First-principles data

[DFT (LDA)] Cu5Ge [R32]: calculated band gap = 0.00 eV
[GW (G0W0 from PBEsol)] TaSc2LiO6 [R3], under biaxial strain of +1.5% in the (0001) plane: calculated band gap = 6.24 eV